Calculated properties

α-quartz SiO2, B dopant on a Si site (BSi), x_B = 11.1% by DFT (PBE) => calculated widest gap near the Fermi level 5.550 eV, calculated gap between filled and empty levels 0.000 eV; vs measured: undoped SiO2 (quartz, P3121): band gap 9.0 eV (approximate)
Sc2YInAl2N6 [P1] by DFT (PBE) => formation energy -1.21 eV per atom
KLaTi2O6 [Amm2], N dopant on an O site (NO) (site 3 of 3), 1/18 substitution by PBE+U => net spin moment of the cell 1 μB, largest spin moment on one atom 0.779 μB
ordered TlSe0.5S0.5 [Ima2] by hybrid DFT (HSE06) => calculated band gap 1.02 eV
sinoite (Si2N2O), neutral Si monovacancy (VSi), 30 atoms per supercell by HSE06@PBE => calculated widest gap near the Fermi level 4.139 eV, calculated gap between filled and empty levels 1.484 eV, net spin moment of the cell 4 μB, largest spin moment on one atom 0.387 μB
Ba3SrNb2O9 [P-3m1], La dopant on a Ba site (LaBa) (12-fold site), 1/6 substitution by DFT (PBEsol) => substitution energy 0.32 eV
InAlS3 [R32], Hg dopant on an Al site (HgAl), 1/6 substitution by DFT (r2SCAN) (remark: doubtful: it includes the strain energy of another functional's geometry) => substitution energy 3.88 eV
SnGeBi4Te8 [P-1] by DFT (LDA) => hole mass (harmonic mean over directions) 0.090 m_e
ZrTiPt6 [P63/mmc], Mn substituting for Ti, 1 in 4 by DFT (PBEsol) => density of states within about 0.4 eV of the Fermi level 0.442 states/eV per atom, spin polarisation near the Fermi level 9.96 %, net spin moment of the cell 4.46 μB, largest spin moment on one atom 3.850 μB
fcc Ir(001) surface [Fm-3m], t_film = 7.7 Å by DFT (PBEsol) => surface energy 3.33 J/m²
TiPdNi2Si4 [Pm], Al dopant on a Si site (AlSi) (site 3 of 4), x_Al = 25% by DFT (PBE) => density of states within about 0.4 eV of the Fermi level 0.604 states/eV per atom
cubic BaSnO3, Al dopant on a Sn site (AlSn), 1/8 substitution by DFT (PBE) (remark: doubtful) => substitution energy -1.28 eV
Co2SbAsS2(001) surface [P21], t_film = 5.7 Å by PET-OMat-S (machine-learned potential) => surface energy 0.67 J/m²
CuNi3 [Pm-3m], (111) surface, 8.1 Å film by DFT (PBEsol) (remark: doubtful) => magnetic moment 0.38 μB per atom
Pd5Ni [P-3m1], (10-10) surface, 4.8 Å film by PET-OMat-S (machine-learned potential) => surface energy 1.51 J/m²
AgIn(100) surface [C2/m], t_film = 7.3 Å by vdW-DF-C09 => surface energy 0.80 J/m²
Co, (0001) surface slab, approximately 12 Å thick by DFT (PBEsol) => magnetic moment 1.64 μB per atom
SnGeSiN4 [Imma] by PBE0 => calculated widest gap near the Fermi level 4.122 eV, calculated gap between filled and empty levels 4.122 eV
W2MoN3 [P-6m2], Se dopant on a N site (SeN) (next to 6 W), 1-in-12 doping, with +2% equibiaxial strain parallel to (0001) by DFT (PBEsol) => substitution energy 4.24 eV
Li8Au4Ga2AsP [Pm] by PET-OMat-S (machine-learned potential) => volume 15.1 Å³ per atom
MnCoP [Pnma], B substituting for P, 25% B by DFT (PBEsol) => density of states within about 0.4 eV of the Fermi level 0.687 states/eV per atom, spin polarisation near the Fermi level 0.75 %, net spin moment of the cell 11.17 μB, largest spin moment on one atom 2.496 μB
ordered Hf0.5Zr0.5O2(100) surface [P21], t_film = 15.3 Å by DFT (PBE) => electron affinity 3.72 eV
delta′-NbN(11-20) surface, t_film = 4.4 Å by DFT (PBE) (remark: doubtful: it includes the strain energy of another functional's geometry) => surface energy 2.64 J/m²
Cd3SSe2 [Cm] by PBEsol0 => calculated widest gap near the Fermi level 2.301 eV, calculated gap between filled and empty levels 2.301 eV